Simulation summary

Experiment gives the (001) surface of NaBr (Fm-3m) a surface energy of 0.178 J/m² ((001) face, extrapolated to 0 K, cleavage or contact angle). PET-OMat-S (machine-learned potential) gives the (001) surface plane of NaCl-type NaBr (t$_{film}$ = 9.1 Å) an E$_{surf}$ of 0.11 J m⁻². PBEsol gives the (010) surface plane of PbNa$_2$O$_2$ [P2$_1$2$_1$2$_1$] (t$_{film}$ = 6.8 Å) an E$_{surf}$ of 0.92 J m⁻². PBE predicts that NbTa$_5$Co$_2$S$_{12}$ [P321] has a density of electronic states g(E) within roughly 0.4 eV on either side of the Fermi level of 0.469 states/eV per atom. PBE predicts that the (001) surface plane of BiZn [Pbca] (t$_{film}$ = 4.2 Å) has a mean NN distance of 2.650 angstrom, a film thickness t from the outermost nuclear positions of 2.368 angstrom and a minimum nearest-neighbour distance of 2.608 angstrom.